Simulation summary

With r2SCAN, we obtain for monoclinic Rb2OsO2F4 [C2/m] (shear strain of +0.75% between the [010] and [100] directions) a frequency of the lowest Γ-point optical mode (negative values denote imaginary frequencies) of 69.61 cm⁻¹, a mean clamped-ion dielectric constant of 2.546 and a long-wavelength refractive index n_∞ averaged over polarisation directions of 1.595.